Computed values

MoNb (Cmmm) / PBE / lowest optical phonon frequency at Γ (imaginary shown as negative) 189.4 cm^-1
MoSi2-type Al<sub>2</sub>Os / PET-OMAD-S (machine-learned potential) (remark: without LO-TO splitting) / highest phonon wavenumber at q = 0 (without LO–TO splitting) 447 cm^-1